{"compound": "Pt4NiV", "space_group": "C2/m", "method": "r²SCAN", "plasma energy [eV]": 4.06, "root-mean-square Fermi velocity [×10⁵ m/s]": 3.12, "electrical resistivity times electron MFP [×10⁻¹⁶ Ω m²]": 10.3, "min. plasma freq. [eV]": 3.83, "highest plasma frequency ωp in any direction [eV]": 4.48, "ρ0λ along the best axis [×10⁻¹⁶ Ω m²]": 8.94}
{"compound": "Sr2RhAg2", "space_group": "C2/m", "method": "r²SCAN", "plasma energy [eV]": 3.01, "root-mean-square Fermi velocity [×10⁵ m/s]": 4.76, "electrical resistivity times electron MFP [×10⁻¹⁶ Ω m²]": 27.7, "min. plasma freq. [eV]": 2.37, "highest plasma frequency ωp in any direction [eV]": 3.76, "ρ0λ along the best axis [×10⁻¹⁶ Ω m²]": 18.3}
{"compound": "Mg2Cu4Ga3", "space_group": "Cmce", "method": "r²SCAN", "plasma energy [eV]": 5.97, "root-mean-square Fermi velocity [×10⁵ m/s]": 8.17, "electrical resistivity times electron MFP [×10⁻¹⁶ Ω m²]": 12.3, "min. plasma freq. [eV]": 5.25, "highest plasma frequency ωp in any direction [eV]": 6.94, "ρ0λ along the best axis [×10⁻¹⁶ Ω m²]": 9.91}
{"compound": "Pt3Zn2Ga", "space_group": "Cmmm", "method": "r²SCAN", "plasma energy [eV]": 7.18, "root-mean-square Fermi velocity [×10⁵ m/s]": 12.2, "electrical resistivity times electron MFP [×10⁻¹⁶ Ω m²]": 12.1, "min. plasma freq. [eV]": 6.08, "highest plasma frequency ωp in any direction [eV]": 8.94, "ρ0λ along the best axis [×10⁻¹⁶ Ω m²]": 7.83}
{"compound": "Rh9WSc2", "space_group": "P4/mmm", "method": "r²SCAN", "plasma energy [eV]": 4.78, "root-mean-square Fermi velocity [×10⁵ m/s]": 3.73, "electrical resistivity times electron MFP [×10⁻¹⁶ Ω m²]": 9.31, "min. plasma freq. [eV]": 4.31, "highest plasma frequency ωp in any direction [eV]": 5.00, "ρ0λ along the best axis [×10⁻¹⁶ Ω m²]": 8.47}
{"compound": "PbYb", "space_group": "P4/mmm", "method": "r²SCAN", "plasma energy [eV]": 4.86, "root-mean-square Fermi velocity [×10⁵ m/s]": 6.27, "electrical resistivity times electron MFP [×10⁻¹⁶ Ω m²]": 14.0, "min. plasma freq. [eV]": 2.95, "highest plasma frequency ωp in any direction [eV]": 5.57, "ρ0λ along the best axis [×10⁻¹⁶ Ω m²]": 11.3}
{"compound": "Ca2Au2GaAl3", "space_group": "Cm", "method": "r²SCAN", "plasma energy [eV]": 4.34, "root-mean-square Fermi velocity [×10⁵ m/s]": 7.20, "electrical resistivity times electron MFP [×10⁻¹⁶ Ω m²]": 20.2, "min. plasma freq. [eV]": 3.49, "highest plasma frequency ωp in any direction [eV]": 5.33, "ρ0λ along the best axis [×10⁻¹⁶ Ω m²]": 14.0}
{"compound": "MgAg4Au4", "space_group": "I4/mmm", "method": "r²SCAN", "plasma energy [eV]": 7.34, "root-mean-square Fermi velocity [×10⁵ m/s]": 11.7, "electrical resistivity times electron MFP [×10⁻¹⁶ Ω m²]": 11.0, "min. plasma freq. [eV]": 6.95, "highest plasma frequency ωp in any direction [eV]": 8.06, "ρ0λ along the best axis [×10⁻¹⁶ Ω m²]": 9.44}
{"compound": "PdSbTe", "space_group": "P21/c", "method": "r2SCAN+rVV10", "plasma energy [eV]": 3.79, "root-mean-square Fermi velocity [×10⁵ m/s]": 5.37, "electrical resistivity times electron MFP [×10⁻¹⁶ Ω m²]": 19.7, "min. plasma freq. [eV]": 3.14, "highest plasma frequency ωp in any direction [eV]": 4.31, "ρ0λ along the best axis [×10⁻¹⁶ Ω m²]": 15.8}
{"compound": "In2ZnCa3", "space_group": "Cmmm", "method": "r²SCAN", "plasma energy [eV]": 5.86, "root-mean-square Fermi velocity [×10⁵ m/s]": 8.34, "electrical resistivity times electron MFP [×10⁻¹⁶ Ω m²]": 12.5, "min. plasma freq. [eV]": 5.76, "highest plasma frequency ωp in any direction [eV]": 5.99, "ρ0λ along the best axis [×10⁻¹⁶ Ω m²]": 12.0}
{"compound": "AuHf2P", "space_group": "R-3m", "method": "r²SCAN", "plasma energy [eV]": 3.33, "root-mean-square Fermi velocity [×10⁵ m/s]": 4.77, "electrical resistivity times electron MFP [×10⁻¹⁶ Ω m²]": 21.9, "min. plasma freq. [eV]": 2.91, "highest plasma frequency ωp in any direction [eV]": 3.52, "ρ0λ along the best axis [×10⁻¹⁶ Ω m²]": 19.9}
{"compound": "Ni2SbTe", "space_group": "P-3m1", "method": "r2SCAN+rVV10", "plasma energy [eV]": 4.30, "root-mean-square Fermi velocity [×10⁵ m/s]": 4.78, "electrical resistivity times electron MFP [×10⁻¹⁶ Ω m²]": 13.6, "min. plasma freq. [eV]": 2.51, "highest plasma frequency ωp in any direction [eV]": 4.96, "ρ0λ along the best axis [×10⁻¹⁶ Ω m²]": 10.5}
{"compound": "Pd2La", "space_group": "Cmcm", "method": "r²SCAN", "plasma energy [eV]": 3.54, "root-mean-square Fermi velocity [×10⁵ m/s]": 5.00, "electrical resistivity times electron MFP [×10⁻¹⁶ Ω m²]": 21.6, "min. plasma freq. [eV]": 2.81, "highest plasma frequency ωp in any direction [eV]": 4.23, "ρ0λ along the best axis [×10⁻¹⁶ Ω m²]": 16.1}
{"compound": "Ac5TlAl5", "space_group": "P-6m2", "method": "r²SCAN", "plasma energy [eV]": 2.28, "root-mean-square Fermi velocity [×10⁵ m/s]": 3.04, "electrical resistivity times electron MFP [×10⁻¹⁶ Ω m²]": 29.9}
{"compound": "RhPdAuSn", "space_group": "F-43m", "method": "r²SCAN", "plasma energy [eV]": 6.09, "root-mean-square Fermi velocity [×10⁵ m/s]": 6.53, "electrical resistivity times electron MFP [×10⁻¹⁶ Ω m²]": 9.37}
{"compound": "Cu3CaS3", "space_group": "R-3", "method": "r²SCAN", "plasma energy [eV]": 2.38, "root-mean-square Fermi velocity [×10⁵ m/s]": 2.55, "electrical resistivity times electron MFP [×10⁻¹⁶ Ω m²]": 24.1, "min. plasma freq. [eV]": 1.47, "highest plasma frequency ωp in any direction [eV]": 2.72, "ρ0λ along the best axis [×10⁻¹⁶ Ω m²]": 18.7}
{"compound": "Rh2NiSc", "space_group": "P4/mmm", "method": "r²SCAN", "plasma energy [eV]": 5.16, "root-mean-square Fermi velocity [×10⁵ m/s]": 3.83, "electrical resistivity times electron MFP [×10⁻¹⁶ Ω m²]": 7.79, "min. plasma freq. [eV]": 5.12, "highest plasma frequency ωp in any direction [eV]": 5.18, "ρ0λ along the best axis [×10⁻¹⁶ Ω m²]": 7.61}
{"compound": "Pt4NiV5", "space_group": "P4/mmm", "method": "r²SCAN", "plasma energy [eV]": 4.09, "root-mean-square Fermi velocity [×10⁵ m/s]": 3.60, "electrical resistivity times electron MFP [×10⁻¹⁶ Ω m²]": 11.8, "min. plasma freq. [eV]": 3.92, "highest plasma frequency ωp in any direction [eV]": 4.17, "ρ0λ along the best axis [×10⁻¹⁶ Ω m²]": 10.9}
{"compound": "Cu3GeSe3S", "space_group": "Cm", "method": "r²SCAN", "plasma energy [eV]": 2.92, "root-mean-square Fermi velocity [×10⁵ m/s]": 3.40, "electrical resistivity times electron MFP [×10⁻¹⁶ Ω m²]": 21.7, "min. plasma freq. [eV]": 2.86, "highest plasma frequency ωp in any direction [eV]": 3.03, "ρ0λ along the best axis [×10⁻¹⁶ Ω m²]": 19.8}
{"compound": "AgPdSrSb2", "space_group": "I-4m2", "method": "r2SCAN+rVV10", "plasma energy [eV]": 4.16, "root-mean-square Fermi velocity [×10⁵ m/s]": 8.02, "electrical resistivity times electron MFP [×10⁻¹⁶ Ω m²]": 23.3, "min. plasma freq. [eV]": 4.14, "highest plasma frequency ωp in any direction [eV]": 4.17, "ρ0λ along the best axis [×10⁻¹⁶ Ω m²]": 22.6}
{"compound": "LiNd2Si2", "space_group": "P4/mbm", "method": "r²SCAN", "plasma energy [eV]": 1.97, "root-mean-square Fermi velocity [×10⁵ m/s]": 2.67, "electrical resistivity times electron MFP [×10⁻¹⁶ Ω m²]": 39.6, "min. plasma freq. [eV]": 1.97, "highest plasma frequency ωp in any direction [eV]": 1.98, "ρ0λ along the best axis [×10⁻¹⁶ Ω m²]": 37.4}
{"compound": "Zn3Pd2Ti3", "space_group": "Immm", "method": "r²SCAN", "plasma energy [eV]": 1.89, "root-mean-square Fermi velocity [×10⁵ m/s]": 2.26, "electrical resistivity times electron MFP [×10⁻¹⁶ Ω m²]": 34.5, "min. plasma freq. [eV]": 1.51, "highest plasma frequency ωp in any direction [eV]": 2.32, "ρ0λ along the best axis [×10⁻¹⁶ Ω m²]": 24.1}
{"compound": "LaIn6Bi", "space_group": "Cmmm", "method": "r²SCAN", "plasma energy [eV]": 5.49, "root-mean-square Fermi velocity [×10⁵ m/s]": 7.74, "electrical resistivity times electron MFP [×10⁻¹⁶ Ω m²]": 13.6, "min. plasma freq. [eV]": 5.22, "highest plasma frequency ωp in any direction [eV]": 5.71, "ρ0λ along the best axis [×10⁻¹⁶ Ω m²]": 12.6}
{"compound": "AuPdSr2P2", "space_group": "P-6m2", "method": "r²SCAN", "plasma energy [eV]": 3.77, "root-mean-square Fermi velocity [×10⁵ m/s]": 8.24, "electrical resistivity times electron MFP [×10⁻¹⁶ Ω m²]": 28.7, "min. plasma freq. [eV]": 0.19, "highest plasma frequency ωp in any direction [eV]": 4.62, "ρ0λ along the best axis [×10⁻¹⁶ Ω m²]": 19.1}